M-type GdO4Ta in C2/c, substitutional Lu on the Ta site, 1/4 substitution
functional: PBEsol
energy of substitution: 3.8 eV

Ag2As2CaLi2 in R-3m, (10-11) surface, 7.5 Å slab
functional: r²SCAN+SOC
calculated minimum direct band gap: 0.455 eV

HfS2Se4Zr2 in Cm
functional: rVV10
heat of formation: -1.4 eV/atom

BRh2 in Pnnm, (001) surface, 9.4 Å slab
functional: PBEsol
work function: 5.1 eV

AsSc4Se4 in I4/m, (110) surface, 12.0 Å slab
functional: r²SCAN+rVV10
remark: doubtful: it includes the strain energy of another functional's geometry
surface energy γ: 1.1 J/m^2

Hg2GeSiP4 in I-4, C substituting for P, 1 in 20
functional: r²SCAN+rVV10+SOC
calculated largest Eg near the Fermi energy: 1.009 eV
calculated electronic gap between occupied and empty levels: 0.000 eV

CoAg3Al3 in R3m
functional: MACE-MPA-0 (machine-learned potential)
heat of formation: 0.0 eV/atom

SnV5 in Cmmm, (100) surface, 4.3 Å slab
functional: r²SCAN
surface energy γ: 2.1 J/m^2

NNi2Ti6 in C2/m, (100) surface, 5.0 Å slab
functional: r²SCAN
surface energy γ: 2.5 J/m^2

LiO2RbZn in C2/m, (100) surface, 14.3 Å slab
functional: PBEsol
ionisation energy: 2.9 eV

InGa3PAs3 in P1, (010) surface, 8.1 Å film
functional: r²SCAN
surface energy γ: 0.6 J/m^2

GaSeZr in P4/nmm
functional: PBEsol
DOS near EF (about ±0.4 eV): 0.488 states/eV per atom

NTiZr in C2/m
functional: PBEsol
DOS near EF (about ±0.4 eV): 0.719 states/eV per atom

Ti2Ni-type Hf2Rh, neutral vacancy on the Rh sublattice, 24-site supercell
functional: MS-B86bl
DOS near EF (about ±0.4 eV): 0.933 states/eV per atom

BiSb2Te4 in R-3m, 2D sheet, number of layers: 1
functional: HSE03
calculated band gap: 0.0 eV

Hf2PtS6 in P-3m1, neutral Hf vacancy, 36-atom cell
functional: vdW-DF-cx
remark: doubtful: the moment doesn't fit the electron count, so bands are partly filled on this k-mesh
calculated largest Eg near the Fermi energy: 0.303 eV
calculated electronic gap between occupied and empty levels: 0.000 eV

F6GeSr in Fm-3m, (110) surface, 8.9 Å slab
functional: r²SCAN+rVV10
ionisation energy: 8.1 eV

BaIn2Rh in Cmcm, (001) surface, 8.0 Å slab
functional: r²SCAN
DOS near EF (about ±0.2 eV): 0.569 states/eV per atom

OPbYb3 in Pm-3m, substitutional Sc on the Yb site, dopant: Sc, 16.7%
functional: HSE06
DOS near EF (about ±0.4 eV): 0.346 states/eV per atom

CsP2RbZn2 in P-3m1, (11-20) surface, 8.1 Å slab
functional: HISS
calculated minimum direct band gap: 2.200 eV

CaGa2Rh3 in P6/mmm
functional: r²SCAN
DOS near EF (about ±0.4 eV): 0.534 states/eV per atom

Ga13N2 in R-3m
functional: PET-OMat-S (machine-learned potential)
elastic stiffness c44: 23.32 GPa
maximum phonon frequency at Γ (simulation cell): 597.8 1/cm
VRH Poisson's ratio: 0.267
isotropic aggregate VP: 4.289 km/s
polycrystalline transverse sound velocity: 2.419 km/s
θD from the mean sound velocity: 292.8 K

Ga3Ge2IrMg3 in P-62m, (10-10) surface, 5.9 Å slab
functional: r²SCAN
DOS near EF (about ±0.2 eV): 0.393 states/eV per atom

CdCo2F6 in P-31m, (11-20) surface, 10.3 Å slab
functional: HISS
maximum site-projected spin moment: 2.744 Bohr magnetons